With DFT-HSE06, we obtain for Ta₂VSi₂ [P4/mbm, No. 127] a N(E) within ~0.2 eV of EF of 0.393 states/eV per atom.

Calculations on the P_{As} defect in CaMn₂As₂ [P3̄m1, No. 164] (1 in 12) with PBE0 yield a calculated largest gap near EF of 1.755 eV, a calculated HOMO-LUMO gap of 1.755 eV, a net magnetic moment of the simulation cell (spin only) of 0.000 μB and a largest atomic spin magnetic moment of 4.443 μB.

Calculations on Rb₂AsOF₅ [I4mm, No. 107] with DFT-HSE06 yield a second-order elastic constant C44 of 7.75 GPa, a Hill-averaged Poisson ratio of 0.316, a longitudinal acoustic velocity (polycrystalline average) of 2.770 km s⁻¹, a vt (polycrystal) of 1.436 km s⁻¹ and a ΘD (elastic) of 182.1 K.

Calculations on the Cr_{Co} defect in FeCo₂InN [P2/m, No. 10] (1 in 12) with MACE-MPA-0 (machine-learned potential) yield a substitutional energy of -0.08 eV.

With DFT-r2SCAN, we obtain for the (100) surface of Ta7Mo [I4/mmm] (6.9 Å film) an average nearest-neighbour interatomic distance of 2.769 Å, a geometric slab thickness excluding atomic radii of 4.635 Å and a minimum distance between any two atoms of 2.743 Å.

With DFT-HSE06, we obtain for BaSr₈MgLa₂ [Imm2, No. 44] a N(E) within ~0.4 eV of EF of 1.286 states/eV per atom.

With OFR2, we obtain for Sc substituting for Hf (site 2 of 3) in Hf3Ta2NbC6 [P3m1] (1 in 9) (remark: doubtful: it includes the strain energy of another functional's geometry) a substitutional energy of 0.58 eV.

Calculations on the neutral V_{Pd} defect (site 2 of 5) in HfPd₁₄Al [P4/mmm, No. 123] (32-atom cell, from the pure elements) with PET-OMAD-S (machine-learned potential) yield an E_form of 1.19 eV.

Calculations on the neutral V_{N} defect in W₂MoN₃ [C2, No. 5] (36-atom cell, from the pure elements) with r2SCAN+SOC (remark: doubtful: it includes the strain energy of another functional's geometry) yield an E_form of 0.04 eV.

Calculations on the (100) surface of Au4Cu3 [I4/mmm] (7.3 Å film) with optPBE-vdW yield a work function φ of 4.92 eV.

Calculations on the (112̄0) facet of Co₂Pd₂Ni [R3m, No. 160] (3.9 Å film) with DFT-HSE06 yield a calculated Eg of 0.00 eV.

Calculations on a neutral S interstitial in In2Ga3P3S3 [Pm] (33-atom cell) with DFT-r2SCAN yield a maximum atomic displacement in the host lattice of 1.346 Å.

Calculations on Ba₂ZnNSb [P2₁/m, No. 11] with WC yield a cell volume per atom of 27.9 Å³/atom.

Calculations on HfZrNi₁₂Sb₂ [I4/mmm, No. 139] with TM yield a N(E) within ~0.4 eV of EF of 0.555 states/eV per atom.

With SevenNet-0 (machine-learned potential), we obtain for the (111) facet of tellurium [Pm3̄m, No. 221] (10.9 Å film) (remark: doubtful: the cells may differ in a second way, such as a distortion that only some of them made, so their differences needn't come from the stated change) a surface energy of 0.08 J m⁻².

With DFT-HSE06, we obtain for the (112̄0) facet of IrCo₂ [P6̄m2, No. 187] (7.8 Å film) (remark: not the ground state) a work function φ of 4.31 eV.

With DFT-r2SCAN, we obtain for the (100) facet of K₂CdSnS₄ [I4̄, No. 82] (14.5 Å film) an electron affinity (EA) of 3.78 eV.

Calculations on the N_{P} defect (site 1 of 4) in Ga₅AlP₆ [Pmm2, No. 25] (1 in 12) with r2SCAN+D4 yield a substitutional energy of 0.17 eV.

With DFT-HSE06, we obtain for Mo substituting for W (6-fold site) in a sheet of WSTe (1 in 12) an electron affinity (EA) of 3.65 eV.

With r2SCAN+D3(BJ)-ATM, we obtain for the (010) facet of CuNbO₃ [P1̄, No. 2] (13.5 Å film) an electron affinity (EA) of 4.11 eV.

With DFT-PBEsol, we obtain for the P_{O} defect (next to 2 Sc and 2 Y) in YSc₂O₄ [Cmcm, No. 63] (1 in 24) a substitutional energy of 5.43 eV.

With PBEsol+SOC, we obtain for the Cu_{Sn} defect in calcium tin oxide [R3̄, No. 148] (1 in 6) a net magnetic moment of the simulation cell (spin only) of 1 μB, a largest atomic spin magnetic moment of 0.377 μB and a maximum absolute local orbital moment of 0.029 μB.

With DFT-PBEsol, we obtain for TiV5Ag8 [Amm2] (remark: doubtful) a cell volume per atom of 15.6 Å³/atom.

With r2SCANh, we obtain for the Si_{P} defect in CsNaCuP [P2₁/m, No. 11] (1 in 8) (remark: doubtful) a calculated largest gap near EF of 0.775 eV.

Calculations on the (010) surface of RhNiCu2 [C2/m] (7.7 Å film) with DFT-PBEsol yield a work function φ of 4.63 eV.

Calculations on the (100) facet of Ti₇Rh [Immm, No. 71] (7.7 Å film) with r2SCAN+D3(BJ)+SOC (remark: doubtful: it includes the strain energy of another functional's geometry) yield a surface energy of 2.51 J m⁻².

Calculations on Fe₁₁Si₅ [Pm3̄m, No. 221] with DFT-PBEsol yield a N(E) within ~0.4 eV of EF of 0.778 states/eV per atom and a largest atomic spin magnetic moment of 2.565 μB.

With mBEEF, we obtain for the (112̄0) facet of NiSnSb₂ [P3m1, No. 156] (6.1 Å film) a N(E) within ~0.2 eV of EF of 0.692 states/eV per atom.

Calculations on BaSr₃N₂FBr [P2/m, No. 10] with DFT-HSE06 yield a ΔEf of -1.61 eV per atom.

With BEEF-vdW, we obtain for Y₃Cu₄Zn₂ [C2/m, No. 12] (remark: doubtful: it includes the strain energy of another functional's geometry) a ΔEf of -0.29 eV per atom.

Calculations on the neutral V_{Br} defect in Cs₂CuAuCl₂Br₄ [I4/mmm, No. 139] (30-atom cell) with DD-RSH-CAM (remark: doubtful) yield a calculated largest gap near EF of 1.078 eV.

Calculations on GdS2 [P21/c] with DFT-r2SCAN yield a largest atomic spin magnetic moment of 6.762 μB.